According to LAK on r2SCAN geometries, an In atom (neighbours O at 2.04, 2.18, 2.20, 2.24, 2.31 and 2.31 Å; nearest metal Zn at 3.18 Å; 5.31 Å from the defect) at an O vacancy (charge +1; the missing O was bonded to 1 In, 1 Ga and 1 Zn; nearest metals Ga at 1.9 Å, Zn at 2.3 Å, In at 2.6 Å, Zn at 3.0 Å and In at 3.5 Å) in amorphous oxide with a metal composition of In:Ga:Zn = 4:2:3 (remark: not checked against measurements; a learned potential made the glass; it may ionize in a larger cell; the isotropic part lacks core polarization; this form is never the stable one in HSE06) has an isotropic hyperfine interaction with the indium-115 nucleus of 69.1 MHz, a smallest-magnitude eigenvalue of the In-115 hyperfine matrix of 66.0 MHz, a ¹¹⁵In hyperfine coupling tensor principal component (intermediate in magnitude) of 66.4 MHz and a largest-magnitude principal value of the ¹¹⁵In hyperfine tensor of 74.8 MHz.

At the HSE06-D3(BJ)//r2SCAN+rVV10 level, the reaction Si-H* + AlMe2Cl → Si-AlMeCl* + CH4 (ligand exchange on a hydrogen-ended surface) on Si(100)-2×1 fully terminated by H–Si–Si–H dimers (A_cell = 1.18 nm²) (remark: not checked against measurements) shows a ΔE_ads of the pre-reaction complex (negative when bound) of -0.71 eV, an E_rxn (non-interacting reactants to non-interacting products) of -0.80 eV, a net energy change for adsorption plus surface reaction, starting from separated reactants and excluding product desorption of -1.03 eV and a desorption energy of the gaseous byproduct of 0.22 eV.

At the HSE06 ΔSCF on r2SCAN geometries level, a Zn atom (neighbours O at 1.87, 1.97 and 1.97 Å; H at 1.68 Å; nearest metal In at 2.66 Å; 1.68 Å from the defect) at interstitial H (charge -1; as H on metal; nearest metals Zn at 1.7 Å, In at 1.8 Å, Zn at 2.6 Å, Ga at 3.2 Å and Zn at 3.2 Å) in amorphous oxide with a metal composition of In:Ga:Zn = 1:1:4 (remark: not checked against measurements; a learned potential made the glass; usually not the lowest form at this charge; without the cell's charged background, about 0.2 eV higher per unit of positive charge) shows a Zn 2p binding energy relative to the average for zinc in the defect-free film of 0.07 eV.

According to TASK on r2SCAN geometries, the I_1 stacking fault on (0001) in In1 P1 (P6₃mc, #186) (periodic images 51 Å apart) (remark: not checked against measurements; a shift away from the gap comes only from the repetition) has a computed band-gap shrinkage of 0.008 eV, a ΔE_v relative to the perfect crystal of -0.002 eV and a conduction band offset relative to the perfect crystal (positive upward) of -0.010 eV.

At the r2SCAN+rVV10 level, an unsupported (110) nanosheet comprising 8 cationic layers of m-Hf₀.₅Zr₀.₅O₂ (P21/c) (Hf/Zr in alternate layers, double-sided adsorption, 2 H₂O per side, cell area 38 Å²) (remark: not checked against measurements) shows an energy with respect to the bulk monoclinic (P21/c) phase and isolated H₂O at 0 K of 88.9 meV per cation and an energy of the parent bulk crystal relative to the bulk monoclinic (P21/c) phase of 0.4 meV per cation.

According to ωB97X-D3(BJ), the product complex of the gas-phase protolysis MoCp(CO)2(NO) + HCl → MoCl(CO)2(NO) + CpH (singlet) has a Mo–C distance (bond broken in the reaction) of 2.44 Å, a Mayer bond index of the Mo-C bond that the reaction cleaves of 0.79, a H–Cl distance (bond broken in the reaction) of 4.93 Å, a Mayer bond index of the H-Cl bond that the reaction cleaves of 0.00, a Mo–Cl distance (bond formed in the reaction) of 2.39 Å and a Mo–Cl Mayer BO (bond made in the reaction) of 0.83.

At the RPBE//rev-vdW-DF2 level, the reaction CH3CCC(CH3)O* → CH3CCCCH3* + O* on Al/Ni-terminated NiAl(110) shows an E_TS − E_IS, with the adsorbed reactant as initial state of 1.11 eV and an apparent activation barrier, referenced to the gas-phase reactant of -0.15 eV.

At the r2SCAN+rVV10 level, the reaction MoCl5 → MoCl4* + Cl* at a full inhibitor layer of pyrrole (bound by pyrrole → C4H4N* + ½ H2; 4.7 per nm²), less one molecule per cell, on bare W(110) (1.48 nm² cell) (remark: not checked against measurements; from a constrained structure, not a true saddle) shows a ΔE‡ relative to the separated reactants of -2.47 eV and a shift of the transition-state energy by the inhibitor, inhibited less uninhibited surface, each at its best site of 4.28 eV.

According to transition-state theory on ωB97M-V//r2SCAN+rVV10, the ligand transfer O* + TiF4 → O-TiF3* + F*, which hands F to a top Mo atom (originally bonded to 6 O) on bare α-MoO3(010) (1.29 nm² cell) (remark: not checked against measurements; a lower path may exist; the slab may be too thin) has a log10 of the rate in s⁻¹ at which a free site reacts over the barrier with the gas at 1 Torr, 150 °C of -7.6, a log10 of the rate in s⁻¹ at which a free site reacts over the barrier with the gas at 1 Torr, 250 °C of -5.9, a log10 of the rate in s⁻¹ at which a free site reacts over the barrier with the gas at 1 Torr, 350 °C of -4.8, a log10 k (k in s⁻¹) at 150 °C, starting from the adsorbed state of -1.2, a log10 k (k in s⁻¹) at 250 °C, starting from the adsorbed state of 1.3 and a log10 k (k in s⁻¹) at 350 °C, starting from the adsorbed state of 3.1.

At the r2SCAN+rVV10 level, HF/β-Ga₂O₃(010) (reconstructed, initially bare, HF coverage 10.2 nm⁻²) (1.37 nm² slab cell) (remark: a rebuilt layer, which a real surface needn't reach) shows a mean Bader charge of added H bonded to 1 O of 0.65 e and an average H–O bond length of added H bonded to 1 O of 0.982 Å.

According to r2SCAN with spin–orbit coupling + Boltzmann transport with a constant mean free path, O2 Os1 (P4₂/mnm, #136) (relaxed using the r2SCAN functional) (remark: not checked against measurements) has a transverse orbital magnetoresistance Δρ/ρ at Bλ = 100 T nm (averaged over three axes) of 0.66 %, a transverse orbital magnetoresistance Δρ/ρ at Bλ = 1000 T nm (averaged over three axes) of 25 %, a longitudinal orbital MR (three-axis average, field × mean free path = 100 T nm) of 0.33 % and a longitudinal orbital MR (three-axis average, field × mean free path = 1000 T nm) of 8.5 %.

According to RPBE//rev-vdW-DF2, CH on HfN(100) with mixed Hf/N termination (slab cell with a surface area of 1.03 nm²) (remark: not checked against measurements; lies above a mixture of thinner and denser layers in rev-vdW-DF2; the program warned about an electronic state) has an E_f per adsorbate at 3.9 nm⁻² (average, referenced to CH₄(g) and H₂(g)) of 2.45 eV.

According to LAK on r2SCAN geometries, a Ga atom (neighbours O at 1.81, 1.82 and 1.87 Å; nearest metal Ga at 2.80 Å; 1.83 Å from the defect) with the most spin in its sphere at an O vacancy holding one H (charge 0; as H on metal; the missing O was bonded to 2 Ga and 1 Zn; nearest metals Ga at 1.7 Å, Ga at 1.8 Å, Zn at 2.4 Å, Ga at 2.9 Å and Ga at 3.1 Å) in non-crystalline Ga-Zn oxide of metal composition Ga:Zn = 5:1 (remark: a learned potential made the glass; this form is never the stable one in HSE06) has an integrated s spin density within the atom's PAW sphere of 0.061 electrons, an α minus β p-electron population in the atom's PAW sphere of 0.102 electrons and a n_d↑ − n_d↓ in the atom's PAW sphere of 0.013 electrons.

According to r²SCAN, Sb at the Si position in sinoite (Si₂N₂O) (q = -1) (remark: such values missed their lab check) has a Si 2p XPS binding energy shift from the pristine host (initial-state approximation, one atom 3.5 Å away from the defect center) of -0.69 eV, a N 1s XPS binding energy shift from the pristine host (initial-state approximation, one atom 3.5 Å away from the defect center) of -0.69 eV and a N 1s XPS binding energy shift from the pristine host (initial-state approximation, one atom 3.9 Å away from the defect center) of -0.93 eV.

At the r2SCAN+rVV10 level, the reaction Si-O + NH3 → Si-NH2 + H-O of one molecule with one Si-O bond in silicon oxycarbide (amorphous, 9 at% C, 0 at% H, model formula Si₄₂C₁₀O₆₄) (transition state for one 1.67 Å Si–O bond chosen for a low TS energy, attacked Si bonded to 4 O, leaving O bonded to 2 Si with a bond angle of 158°) (remark: the glass is a bond-switching model) shows an imaginary vibrational frequency with the remaining glass atoms frozen of 70 cm-1, a leaving-group distance d(Si–O_lg) at the attacked Si of 2.43 Å, a Si(attacked)–N(molecule) distance of 1.85 Å, a separation between the incoming molecule's N and the transferred H of 1.05 Å and a separation between the departing oxygen and the hydrogen being transferred of 1.68 Å.

According to HSE06, the Cl dopant at the O site of amorphous In-Zn-O with cation ratio In:Zn = 2:1 (E_F − E_CBM = 0, vs. ½Cl₂ and ½O₂) (remark: a learned potential made the glass; not checked against measurements; the sites that gave a value needn't be typical; some sites trap no further electrons; some of its traps are shallow in r2SCAN, and may ionise in a larger cell) has a site-to-site variation (standard deviation) of ΔH_f for the defect with charge -1 of 0.75 eV.